Computed values

We ran r2SCAN meta-GGA on Sr-doped InGaZnO4 (R3m, 6.25% of Zn sites, 7.7×10²⁰ cm⁻³) (Ga and Zn separated into different layers, periodic neutral dopants, undoped r2SCAN lattice parameters, site sym. m) (remark: not checked against measurements) and found that its lattice strain parallel to c on releasing the cell constraint is 0.692 %, its basal-plane strain upon cell relaxation is 0.194 %, its linear lattice strain per unit dopant concentration is 4.70 Å3 and its calculated band gap change due to dopant-induced lattice strain alone is -0.050 eV.